Relaxed structures from a DFT study of an O vacancy near the interface of orthorhombic HfO2(100) on amorphous Al2O3

They can include metastable forms and reference structures, such as a clean host or a free molecule. Learned potentials proposed many of the starting structures, and made any amorphous part.

A periodic cell (Al108Hf100O361, charge +2), relaxed in HSE06:
569
Lattice="11.312 11.2991 0 -11.2096 11.2991 0 0 0 24.4026" pbc="T T T"
O 7.126 15.232 0.029
O 1.358 3.39 0.147
O -2.712 6.13 0.142
O -7.643 8.147 0.11
O 3.746 8.053 0.087
O -6.773 10.721 0.078
O 4.483 10.696 0.085
O -5 12.801 0.116
O 6.257 12.836 0.083
O -6.448 15.924 0.141
O -2.713 17.481 0.117
O -3.916 8.799 0.183
O 1.428 14.702 0.159
O 4.726 15.771 0.24
O 6.753 8.492 0.309
O 10.044 10.034 0.308
O -1.217 10.048 0.36
O -2.274 13.468 0.446
O -0.213 6.457 0.525
O 1.83 10.945 0.522
O -9.44 10.956 0.533
O 9.028 13.488 0.519
O -0.171 17.774 0.53
Hf -4.82 10.919 0.887
Hf 6.386 10.998 0.971
Hf -2.46 4.25 1.129
Hf 4.035 6.32 1.147
Hf -9.315 12.965 1.122
Hf 1.95 12.955 1.115
Hf -2.409 15.568 1.104
Hf 4.18 17.662 1.061
Hf -0.212 8.325 1.215
Hf -0.114 19.653 1.201
Hf 0.997 5.051 1.405
Hf -5.662 14.262 1.447
Hf 1.105 16.364 1.421
Hf -3.758 7.217 1.503
Hf -7.996 9.692 1.461
Hf 3.254 9.667 1.462
Hf -1.363 11.925 1.543
Hf 9.889 11.916 1.54
Hf 5.572 14.297 1.45
Hf -3.55 18.601 1.613
O -7.445 13.148 1.787
O 3.816 13.087 1.813
O 5.983 6.22 1.939
O 8.158 10.827 1.949
O 1.559 8.521 2.033
O -3.114 10.934 1.977
O -0.642 15.319 2.048
O -0.696 4.022 2.081
O 1.611 19.849 2.065
O -5.362 6.179 2.235
O -1.851 7.92 2.394
O -6.155 10.177 2.448
O -1.727 19.238 2.439
O 0.427 1.155 2.478
O 2.736 5.636 2.508
O 5.083 10.153 2.475
O 0.49 12.446 2.485
O -3.921 14.72 2.498
O 7.341 14.698 2.543
O 2.851 16.928 2.521
O 3.849 7.941 2.726
O -7.4 7.971 2.722
O 6.103 12.477 2.679
O -5.188 12.558 2.717
O 1.609 3.391 2.761
O -2.935 5.657 2.769
O -0.701 10.232 2.823
O 1.668 14.698 2.757
O -2.852 16.951 2.78
O -0.627 21.531 2.804
O 0.373 6.376 3.106
O -4.162 8.523 3.125
O -8.592 10.9 3.115
O 2.665 10.851 3.118
O -6.354 15.344 3.102
O 0.457 17.643 3.12
O 7.14 8.522 3.217
O 9.416 13.018 3.221
O -1.834 13.07 3.2
O 4.931 15.216 3.208
Hf -2.466 9.627 3.696
Hf 8.836 9.661 3.749
Hf -6.86 11.918 3.721
Hf 4.383 11.929 3.712
Hf -0.164 2.872 3.769
Hf -4.691 5.104 3.843
Hf 2.088 7.406 3.788
Hf -0.1 14.187 3.756
Hf -4.635 16.409 3.781
Hf 2.177 18.692 3.782
Hf 3.06 4.056 4.1
Hf -1.425 6.338 4.072
Hf -5.936 8.606 4.091
Hf 5.316 8.626 4.092
Hf -10.43 10.855 4.088
Hf 0.815 10.865 4.096
Hf -3.668 13.12 4.069
Hf 7.576 13.133 4.079
Hf 3.117 15.367 4.105
Hf -1.333 17.631 4.105
O 5.417 6.555 4.594
O 0.946 8.827 4.636
O -3.556 11.069 4.627
O 7.697 11.07 4.637
O -8.012 13.318 4.611
O 3.211 13.299 4.611
O 1.003 20.117 4.643
O -1.294 4.311 4.662
O -5.826 6.573 4.702
O -1.231 15.615 4.664
O 0.163 1.284 5.11
O 2.411 5.805 5.092
O -2.072 8.084 5.072
O -6.573 10.359 5.1
O 4.673 10.366 5.112
O 0.198 12.597 5.11
O -4.306 14.856 5.107
O 2.465 17.112 5.12
O -2.011 19.382 5.096
O 6.962 14.833 5.173
O 5.827 12.595 5.343
O -3.149 17.115 5.343
O 1.313 3.531 5.378
O -3.198 5.81 5.354
O -7.711 8.09 5.359
O 3.555 8.085 5.355
O -0.93 10.339 5.397
O 10.322 10.338 5.382
O -5.414 12.593 5.361
O 1.363 14.837 5.381
O -0.178 6.556 5.804
O -4.67 8.825 5.812
O 6.558 8.813 5.831
O -9.168 11.054 5.822
O 2.076 11.051 5.828
O -2.423 13.333 5.82
O 8.854 13.328 5.82
O -6.882 15.578 5.803
O 4.369 15.577 5.834
O -0.125 17.851 5.823
Hf -2.555 4.073 6.397
Hf 4.212 6.332 6.368
Hf -0.303 8.604 6.382
Hf -4.772 10.858 6.382
Hf 6.475 10.86 6.384
Hf -9.266 13.082 6.389
Hf 1.992 13.083 6.387
Hf -2.507 15.378 6.386
Hf 4.262 17.635 6.395
Hf -0.242 19.904 6.388
Hf 0.955 5.121 6.713
Hf -3.529 7.388 6.709
Hf -8.009 9.653 6.735
Hf 3.248 9.656 6.738
Hf -1.275 11.917 6.712
Hf 9.986 11.917 6.715
Hf -5.744 14.159 6.728
Hf 5.52 14.159 6.739
Hf 1.017 16.413 6.726
Hf -3.472 18.691 6.707
O 6.047 6.226 7.217
O -0.727 3.962 7.29
O -5.207 6.228 7.25
O 1.526 8.544 7.279
O -2.975 10.776 7.302
O 8.284 10.768 7.295
O -7.444 13.006 7.287
O 3.812 12.999 7.291
O -0.686 15.265 7.291
O 1.582 19.843 7.287
O 0.467 1.117 7.711
O 2.738 5.652 7.671
O -1.757 7.924 7.742
O 0.512 12.416 7.712
O -3.975 14.708 7.721
O 7.295 14.698 7.746
O 2.787 16.94 7.7
O -6.217 10.168 7.776
O 5.041 10.168 7.787
O -1.701 19.224 7.75
O 1.612 3.377 8.025
O -2.838 5.644 7.96
O -7.368 7.916 7.971
O 3.892 7.918 7.969
O -0.645 10.161 7.995
O -5.087 12.443 8.014
O 6.174 12.437 8.006
O 1.657 14.674 8.028
O -2.795 16.949 7.956
O -0.589 21.461 7.986
O 0.398 6.254 8.441
O -4.098 8.476 8.451
O 7.163 8.469 8.455
O -8.565 10.759 8.486
O 2.694 10.755 8.491
O 9.43 13.046 8.471
O -1.837 13.052 8.472
O -6.318 15.264 8.465
O 4.946 15.255 8.481
O 0.446 17.553 8.45
Hf -0.189 2.848 9.023
Hf -4.653 5.127 8.992
Hf 2.125 7.351 8.978
Hf -6.832 11.867 9.03
Hf 4.426 11.87 9.032
Hf -0.143 14.145 9.023
Hf -4.607 16.429 8.982
Hf 2.174 18.648 8.986
Hf -2.431 9.669 9.056
Hf 8.829 9.669 9.051
Hf -1.407 6.356 9.338
Hf -10.428 10.767 9.285
Hf 0.83 10.764 9.288
Hf -1.36 17.656 9.34
Hf 3.097 3.986 9.353
Hf -5.886 8.533 9.39
Hf 5.371 8.538 9.389
Hf -3.633 13.125 9.409
Hf 7.628 13.13 9.408
Hf 3.145 15.285 9.358
O -5.908 6.494 9.815
O 5.357 6.497 9.809
O 0.941 8.757 9.902
O -8.022 13.25 9.917
O 3.233 13.246 9.924
O 0.99 20.06 9.901
O -1.23 4.333 9.98
O -3.57 11.107 9.96
O 7.688 11.105 9.957
O -1.183 15.63 9.983
O 2.448 5.719 10.214
O 2.493 17.015 10.224
O 0.199 1.196 10.275
O 0.244 12.492 10.277
O -4.226 14.872 10.326
O 7.041 14.872 10.329
O -1.992 8.086 10.392
O -1.946 19.387 10.394
O -3.227 5.854 10.513
O -6.534 10.299 10.48
O 4.724 10.303 10.49
O -3.18 17.152 10.515
O -7.747 8.028 10.627
O 3.519 8.031 10.635
O -0.983 10.383 10.598
O 10.274 10.387 10.59
O 1.308 3.465 10.695
O -5.492 12.627 10.695
O 5.769 12.631 10.686
O 1.352 14.763 10.697
O 6.731 8.85 11.004
O -4.526 8.851 11.001
O 8.899 13.315 11.147
O -0.185 6.583 11.168
O -9.166 10.884 11.168
O 2.091 10.879 11.181
O -2.369 13.313 11.157
O -6.868 15.524 11.204
O 4.386 15.519 11.21
O -0.143 17.88 11.172
Hf -9.341 12.859 11.497
Hf 1.911 12.855 11.499
Hf -2.672 4.135 11.626
Hf 4.088 6.258 11.602
Hf -0.241 8.707 11.625
Hf -2.619 15.434 11.628
Hf 4.134 17.554 11.6
Hf -0.196 20.008 11.617
Hf -4.771 10.813 11.688
Hf 6.489 10.813 11.681
Hf 0.799 5.029 11.883
Hf -3.419 7.38 11.935
Hf 0.841 16.323 11.889
Hf -3.37 18.68 11.938
Hf -7.886 9.508 12.08
Hf 3.38 9.508 12.098
Hf 10.018 11.907 12.146
Hf -1.247 11.899 12.15
Hf -5.886 14.033 12.192
Hf 5.356 14.022 12.2
O -5.379 6.784 12.324
O 5.884 6.78 12.336
O -0.857 4.091 12.633
O -0.813 15.38 12.641
O 2.367 5.889 12.714
O -2.866 10.617 12.66
O 8.392 10.634 12.671
O -7.804 13.269 12.721
O 3.438 13.253 12.735
O 2.413 17.184 12.713
O 1.496 8.495 12.766
O 1.542 19.794 12.752
O 0.394 1.625 12.902
O 0.435 12.918 12.906
O 7.132 14.672 12.935
O -4.121 14.693 12.952
O -2.963 5.676 13.066
O -1.616 8.045 13.092
O -6.075 9.784 13.147
O -0.203 10.299 13.087
O -2.898 16.98 13.071
O -1.566 19.358 13.091
O -0.15 21.604 13.075
O 5.197 9.77 13.165
O -5.087 12.234 13.195
O 6.136 12.217 13.186
O -7.461 7.684 13.387
O 3.807 7.682 13.403
O -3.897 8.204 13.817
O 7.366 8.213 13.816
O -1.873 1.943 13.889
Al -0.339 2.956 13.922
O 1.365 3.85 13.884
Al -5.657 7.75 13.863
Al 5.61 7.759 13.877
O -8.409 10.408 13.862
O 2.86 10.398 13.886
O -1.833 13.233 13.909
Al -0.296 14.244 13.933
O 1.404 15.146 13.886
Al 2.109 7.13 14.021
Al -2.614 9.467 14.042
Al 8.64 9.476 14.047
Al 2.152 18.429 14.01
O -6.79 15.075 14.111
O 4.449 15.059 14.113
Al 2.893 2.889 14.15
Al 1.189 9.873 14.17
Al 2.922 14.168 14.167
Al 1.237 21.177 14.154
Al 7.93 14.004 14.337
O 0.328 6.335 14.43
Al -3.335 14.01 14.356
O 0.365 17.63 14.42
Al -3.609 5.72 14.704
Al -1.114 7.317 14.699
Al -3.544 17.004 14.706
Al -1.058 18.632 14.686
O -5.36 6.053 14.774
O 5.924 6.056 14.795
Al 6.412 11.627 14.812
Al -4.834 11.655 14.827
Al -7.062 9.916 14.959
Al 4.194 9.905 14.997
Al 4.484 5.131 15.197
O -3.501 10.531 15.214
O 7.756 10.523 15.237
Al 4.508 16.43 15.176
O 1.614 19.688 15.25
O 1.584 8.383 15.27
O 2.798 17.085 15.339
O -3.22 4.123 15.388
Al 0.973 4.932 15.38
O 2.768 5.774 15.355
O -6.023 8.49 15.448
O -1.262 9.008 15.364
O -3.15 15.419 15.423
Al 1.011 16.231 15.378
O -1.215 20.321 15.367
O 5.249 8.484 15.478
O -4.286 13.148 15.522
O 6.998 13.109 15.481
O -8.833 13.399 15.528
O 2.375 13.4 15.548
O -0.5 3.854 15.559
O -10.488 10.947 15.596
O 0.778 10.93 15.614
O -0.45 15.135 15.578
O -2.358 6.553 15.705
O -2.305 17.871 15.693
O -6.216 11.277 15.776
O 5.051 11.267 15.804
O -8.051 9.912 16.48
O 3.226 9.894 16.522
Al -9.519 12.188 16.464
Al 1.702 12.191 16.503
Al -0.238 21.236 16.545
Al -1.937 3.999 16.614
Al -0.286 9.914 16.555
Al -1.869 15.252 16.661
Al -5.168 8.101 16.945
Al 2.201 8.594 16.931
Al -3.08 10.261 16.901
Al 8.182 10.275 16.929
O 4.478 16.154 16.93
Al 2.245 19.906 16.903
O 4.462 4.861 16.959
Al 6.102 8.11 16.981
O -2.223 2.336 17.226
O 1.16 5.205 17.204
Al -3.939 13.301 17.219
Al 7.34 13.283 17.171
O 1.195 16.522 17.199
O -3.436 8.589 17.274
O 7.842 8.595 17.286
O -2.189 13.612 17.314
Al 2.917 5.631 17.448
O -4.638 6.427 17.397
O -1.489 10.846 17.399
O 9.785 10.88 17.42
Al 2.956 16.942 17.438
O -4.563 17.736 17.44
Al -6.927 10.934 17.454
Al 4.329 10.94 17.49
Al -2.663 18.151 17.55
Al -2.74 6.853 17.625
O 0.503 1.417 17.691
O -3.965 11.58 17.706
O 0.51 12.66 17.746
O 3.123 18.662 17.736
O 3.086 7.349 17.766
O 0.711 9.124 17.79
O 7.327 11.595 17.755
O -8.398 11.946 17.829
O 2.847 11.947 17.848
O 0.754 20.431 17.769
O -5.94 9.361 17.875
O 5.334 9.352 17.936
O 6.465 14.491 17.937
Al 5.966 16.136 17.89
O -2.329 5.058 17.969
Al -5.293 16.175 17.973
O -2.274 16.371 17.977
Al -1.158 1.239 18.115
O -4.797 14.504 18.07
O -0.983 7.119 18.239
Al -1.154 12.454 18.232
O -0.954 18.434 18.25
Al 0.207 5.82 18.573
Al 0.255 17.142 18.574
O -6.177 11.487 19.022
O 5.086 11.523 19.036
Al -9.558 12.402 19.121
Al 1.696 12.402 19.157
O 3.1 5.322 19.278
Al 0.032 8.297 19.279
O 3.139 16.648 19.268
Al 0.08 19.622 19.268
Al -4.301 11.346 19.419
O 1.198 6.964 19.479
Al 6.93 11.382 19.469
O 1.247 18.293 19.465
Al -6.279 9.229 19.567
Al 4.989 9.197 19.628
O -1.13 2.066 19.725
O 1.649 2.842 19.722
O -3.332 6.792 19.715
Al 3.032 7.216 19.741
O 1.723 14.16 19.724
O 5.873 16.239 19.653
Al 3.093 18.541 19.707
O -0.477 4.709 19.754
O -6.311 7.483 19.847
O -8.059 9.193 19.8
O 3.206 9.171 19.833
O -1.024 13.417 19.765
O -0.419 16.05 19.776
O -5.396 16.244 19.762
Al -2.279 5.126 19.935
O 4.957 7.454 19.937
O -10.718 11.148 19.887
O -2.4 11.466 19.915
O -3.345 18.069 19.871
O 0.552 11.144 19.954
Al -2.229 16.436 19.959
O -1.481 8.861 20.13
O 8.744 11.441 20.084
O -1.438 20.179 20.125
Al 3.04 3.857 20.212
O -6.78 14.092 20.241
Al 3.1 15.19 20.212
O -3.177 3.674 20.306
Al -5.007 6.458 20.325
O -4.802 9.925 20.324
O -4.383 12.856 20.303
O 4.479 14.128 20.283
Al -4.939 14.584 20.301
O -3.113 14.974 20.292
Al 0.051 3.172 20.376
O 6.432 9.955 20.387
Al -6.792 12.349 20.411
Al 4.485 12.383 20.437
O 6.799 12.909 20.367
Al 0.141 14.521 20.398
Al 6.29 14.669 20.419
Al 6.221 6.434 20.502
O -8.477 11.87 20.495
O 2.803 11.866 20.518
Al -1.011 10.537 20.633
Al 10.238 10.578 20.578
Al 8.596 13.245 20.627
Al -2.612 13.256 20.599
Al -9.212 10.225 20.703
Al 2.047 10.215 20.724
O 0.861 20.24 20.936
O 0.807 8.918 20.956
Al -2.412 7.667 21.125
Al -2.323 18.961 21.15
O -1.997 5.976 21.556
O -1.939 17.262 21.605
O 2.984 7.141 21.797
O 3.038 18.484 21.8
O 2.517 4.261 21.92
O -6.221 11.588 21.929
O 2.595 15.595 21.922
O 5.034 11.629 21.985
O 0.179 2.745 22.091
O -4.911 6.255 22.065
O 7.738 8.629 22.135
O -3.547 8.674 22.078
Al -4.945 10.258 22.058
Al 6.271 10.307 22.114
O 0.289 14.092 22.111
O -4.981 14.603 22.178
O 6.216 14.822 22.247
O 10.335 10.626 22.337
O 6.164 6.24 22.391
O 0.449 6.317 22.44
Al 0.278 8.075 22.391
O 5.227 8.878 22.444
O -8.515 10.093 22.398
O 2.747 10.07 22.416
O -0.985 10.543 22.387
O -2.43 13.315 22.356
O 8.722 13.339 22.406
O 0.523 17.616 22.443
Al 0.4 19.37 22.369
O -6.002 8.887 22.519
Al 2.106 5.86 22.639
Al 2.189 17.184 22.641
Al -7.699 8.549 22.791
Al 3.542 8.513 22.777
O -1.322 19.329 22.829
Al 1.756 2.957 22.881
O -1.43 7.976 22.899
Al 1.863 14.293 22.9
Al -4.741 7.77 23.105
Al 6.497 7.856 23.113
Al -7.566 11.45 23.087
Al 3.663 11.44 23.114
Al 9.001 9.687 23.193
Al -1.266 5.998 23.277
Al -2.417 9.588 23.35
O -3.814 10.884 23.303
Al 7.251 13.79 23.334
Al -5.221 15.953 23.251
Al -1.184 17.305 23.289
Al -1.137 2.472 23.415
O 7.448 10.703 23.429
O -8.485 12.904 23.388
O 2.782 12.912 23.409
Al -3.861 13.609 23.39
Al -1.028 13.785 23.396
Al 6.062 16.272 23.382
O -1.281 4.228 23.773
O 0.833 8.895 23.819
Al 0.282 10.646 23.792
O -1.232 15.54 23.776
O 0.9 20.21 23.806
Al 0.388 21.97 23.785
O -0.141 1.102 24.213
O -0.078 12.407 24.22
O -5.368 6.668 24.326
O 2.387 5.798 24.372
O -4.109 15.156 24.372
O 2.456 17.126 24.372
